| crystal | system | theory | remark | result |
|---|---|---|---|---|
| a-InGaZnO (In:Ga:Zn = 3:1:2) | In atom (bonded to 6 O at 2.08 to 2.56 Å), defect-free, quenched sample 4 | HSE06 on r2SCAN geometries | such values missed their lab check, which had only other elements; a learned potential made the glass | quadrupole coupling C_Q of ¹¹⁵In -209 MHz |
| an isolated pair of neutral V and In atoms | lowest electronic state found, spin-unrestricted | scalar-relativistic PBE0 | unlike r2SCAN's | net number of unpaired spins (0.45 Å apart) 0.00; net number of unpaired spins (1.1 Å apart) 2; net number of unpaired spins (1.2 Å apart) 2; net number of unpaired spins (1.3 Å apart) 2; net number of unpaired spins (1.6 Å apart) 6 |
| one Zr atom on freestanding single-layer h-BN with an isolated B monovacancy | - | rev-vdW-DF2 on r2SCAN+rVV10 geometries | the same calculation in r2SCAN+rVV10 missed its lab check | binding energy (at its deepest site, against the free atom, positive if bound) 12.22 eV; energy relative to the free atom (at the transition state for passing through) -10.12 eV; energy relative to an adatom on the pristine sheet (at its deepest site) -11.13 eV; energy relative to an adatom on the pristine sheet (at the transition state for passing through) -9.03 eV |
| polar o-phase of Hf0.5Zr0.5O2 (Pca2₁) | (111) film at -3% biaxial strain, one quasi-random Hf16Zr16O64 cell, uniform polarization reversal through the tetragonal structure | DFT-LDA | not checked against measurements; the tetragonal structure is distorted | switching barrier 56.8 meV per formula unit; spontaneous polarization (half the charge switched along c) 62.5 μC/cm² |
| amorphous TiO2 with 4.1 OH per nm² | reaction [C6H6N]* + Ti(NMe2)4 → NMe2* + [C6H6N]Ti(NMe2)3 (Ti(NMe2)4 = tetrakis(dimethylamido)titanium) at a full inhibitor layer of aniline (bound by aniline + OH* → C6H6N* + H2O; 2.7 per nm²), less one molecule per cell,, 1.46 nm² cell, gas at 10 Pa | transition-state theory on HSE06-D3(BJ)//r2SCAN+rVV10 | not checked against measurements; one patch of a glass that a learned potential made; with estimated vibrations | Arrhenius activation energy of desorption of the gaseous product (250 °C) 1.25 eV; log10 of the rate constant of desorption of the gaseous product in s⁻¹ (250 °C) 8.2 |
| free-standing HfO2(111) (cubic P-43m parent phase, thickness of 5 cation layers) | with 2 × (O replaced by NH) on each face per 44 Å² cell | r2SCAN on r2SCAN+rVV10 geometries | not checked against measurements; the film left that phase as it relaxed, and what it became depends on the search; the bare film was held to its symmetry | energy change from the bare film (per O replaced by NH, taking up NH3 and giving off H2O, negative if favorable) 0.872 eV |
| AlH2(CH3) adspecies on the Al termination of CuAl2(001) (theta phase) | - | r2SCAN+rVV10//rev-vdW-DF2 | the same calculation in rev-vdW-DF2 missed its lab check | adsorption energy (negative if bound) -2.15 eV; formation energy (against Al(s), CH4(g) and H2(g)) -0.40 eV |
| α-cristobalite SiO2(101) with 4.9 Cl per nm² | recoil ejection of Cl from the surface, kick along the outward normal to the Cl atom, which has 1 Cl-Si bond to the surface and is outermost, 1.63 nm² cell at 0 K, one trajectory after a recoil of 5.918 eV | r2SCAN molecular dynamics | - | gain in potential energy (at 9.56 fs) 1.21 eV; gain in potential energy (at 21.3 fs) 2.79 eV; gain in potential energy (at 36.59 fs) 4.02 eV; gain in potential energy (at 54.59 fs) 4.73 eV; gain in potential energy (at 84.59 fs) 5.29 eV |
| p(2×1)-O/Mo(110) (0.5 ML, threefold hollow) | N atom (bonded to 3 C; one of 2 alike) of intact adsorbed 1,3-dimethylimidazol-2-ylidene, coverage 0.89 per nm² | r2SCAN+rVV10 | - | shortest bond length N-C 1.37 Å; longest bond length N-C 1.45 Å; height above the adsorbate-free surface's top heavy atom 2.1 Å |
| gas-phase oxidative addition Ru(C2H5)Cp(CO) + H2 → RuH2(C2H5)Cp(CO) | - | PBE0-D3(BJ)//ωB97X-D3(BJ) | the same calculation in ωB97M-V missed its lab check on transition metals' reaction enthalpies; a species has a lower, rearranged form | reaction enthalpy at 298 K -28.5 kJ/mol |
| pristine (100) surface of TiN | bis(ethylcyclopentadienyl)ruthenium adsorbed on a full inhibitor layer of ethanol (bound by EtOH → C2H5O* + ½ H2; 6.7 per nm²), less one molecule per cell,, 1.78 nm² cell | transition-state theory on optB88-vdW//r2SCAN+rVV10 | not checked against measurements; its electronic state is in doubt; with estimated vibrations | Arrhenius activation energy of molecular desorption (250 °C) 0.80 eV; log10 of the rate constant of molecular desorption in s⁻¹ (150 °C) 8.7; log10 of the rate constant of molecular desorption in s⁻¹ (250 °C) 10.6; log10 of the rate constant of molecular desorption in s⁻¹ (350 °C) 11.8 |
| β-Si3N4(0001) with mixed OH/NH termination (6.0 and 6.0 groups per nm², respectively) | Hf(NO3)4 adsorbed, 1.50 nm² cell, gas at 10 Pa | transition-state theory on rev-vdW-DF2//r2SCAN+rVV10 | not checked against measurements; includes a surface proton's move; the slab has a lower form | log10 of the equilibrium fractional coverage by the intact molecule, ignoring reactions (250 °C) -2.0 |